Simulation summary

We ran HSE06 hybrid DFT on a defect pair of Nb substituting for Zr and Sr substituting for Zr in baddeleyite (zirconium dioxide) (charge -2, spin 1/2, about C1 symmetry, nucleus: Zr with 7 O at 1.99 to 2.31 Å, 3.92 Å from the atom with the most spin) (remark: hardly checked against measurements for such a metal; the isotropic part is numerically unsure by about 3 MHz; the isotropic part lacks core polarization) and found that its smallest-magnitude principal value of the ⁹¹Zr hyperfine tensor is 2.40 MHz, its A(⁹¹Zr) principal value (middle in magnitude) is 3.73 MHz and its ⁹¹Zr principal hyperfine coupling constant of largest magnitude is 5.19 MHz.
We ran HSE06 hybrid DFT on a defect pair of Zr substituting for Al and interstitial N in 2H-aluminum nitride (charge -1, spin 1/2, about C1 symmetry, nucleus: Zr with 5 N at 2.04 to 2.13 Å, part of the defect, 2.04 Å from the atom with the most spin) (remark: this charge is never the stable one; the isotropic part is numerically unsure by about 3 MHz; the isotropic part lacks core polarization) and found that its smallest-magnitude principal value of the ⁹¹Zr hyperfine tensor is 18.5 MHz, its A(⁹¹Zr) principal value (middle in magnitude) is 18.7 MHz and its ⁹¹Zr principal hyperfine coupling constant of largest magnitude is 22.8 MHz.
When a defect pair of Al substituting for Zr and N substituting for O in ordered Hf₀.₅Zr₀.₅O₂ [Pc] (polar orthorhombic phase, Hf and Zr in alternate (001) planes, charge +3, spin 1/2, on the O site with 1 Hf and 2 Zr at a mean 2.11 Å, about C1 symmetry, nucleus: Zr with 7 O at 2.09 to 2.30 Å, 3.01 Å from the atom with the most spin) is calculated with HSE06 hybrid DFT (remark: the isotropic part is numerically unsure by about 3 MHz; the isotropic part lacks core polarization), the smallest-magnitude principal value of the ⁹¹Zr hyperfine tensor is -2.56 MHz, the A(⁹¹Zr) principal value (middle in magnitude) is -2.82 MHz and the ⁹¹Zr principal hyperfine coupling constant of largest magnitude is -5.84 MHz.